Computed values

AlB2-type CaSi₂ (P6/mmm)
functional: DFT-r2SCAN
magnetization M: 0.00 μ_B/atom

intermetallic LiRh (P6̄m2)
functional: DFT-r2SCAN
remark: the magnetic order is undecided
magnetization M: 0.00 μ_B/atom

WC-type NbN (P6̄m2)
functional: DFT-r2SCAN
magnetization M: 0.00 μ_B/atom

Sr₃GaGeN₂ (P2₁/m)
functional: r2SCAN+rVV10
magnetization M: 0.00 μ_B/atom

molybdenum hydride MoH (Fm3̄m)
functional: DFT-PBE
magnetization M: 0.00 μ_B/atom

ordered KTa₀.₅Nb₀.₅O₃ (Cm)
functional: DFT-r2SCAN
magnetization M: 0.00 μ_B/atom

Pd₂O₃F₂ (C2/m)
functional: DFT-r2SCAN
magnetization M: 0.00 μ_B/atom

NbB (Fm-3m)
functional: DFT-r2SCAN
magnetization M: 0.00 μ_B/atom

TaSiSb (P4/nmm)
functional: rev-vdW-DF2
magnetization M: 0.00 μ_B/atom

SrInPbH (P63mc)
functional: DFT-r2SCAN
magnetization M: 0.00 μ_B/atom

2H-LiNbS₂ (P6₃/mmc)
functional: DFT-r2SCAN
magnetization M: 0.00 μ_B/atom

Ca6Hg2Zn6F25 (P-1)
functional: DFT-r2SCAN
magnetization M: 0.00 μ_B/atom

intermetallic SrGa₈ (I4/mmm)
functional: DFT-PBEsol
magnetization M: 0.00 μ_B/atom

intermetallic Rh₃Sn₄ (I4₁/a)
functional: DFT-r2SCAN
magnetization M: 0.00 μ_B/atom

lithium rhodium hydride Li₃Rh₂H₆ (I4/mmm)
functional: DFT-r2SCAN
magnetization M: 0.00 μ_B/atom

NaBiP2S6 (Pc)
functional: r2SCAN+rVV10
magnetization M: 0.00 μ_B/atom

sodium titanium oxide NaTi₂O₃ (P3̄m1)
functional: DFT-r2SCAN
magnetization M: 0.00 μ_B/atom

CsBa2Br4Cl (I4/mcm)
functional: r2SCAN+rVV10
magnetization M: 0.00 μ_B/atom

lutetium silver sulfide LuAgS₂ (R3m)
functional: DFT-r2SCAN
magnetization M: 0.00 μ_B/atom

potassium tin bromide KSnBr₃ (R3c)
functional: r2SCAN+rVV10
magnetization M: 0.00 μ_B/atom

LiIr (Pm-3m)
functional: DFT-r2SCAN
magnetization M: 0.00 μ_B/atom

Al(OH)₃ (P1̄)
functional: r2SCAN+D4
magnetization M: 0.00 μ_B/atom

Ba₂B₃S₆Br (P1̄)
functional: DFT-HSE06
magnetization M: 0.00 μ_B/atom

Cs₂Al₂As₂O₇ (P3̄m1)
functional: DFT-HSE06
magnetization M: 0.00 μ_B/atom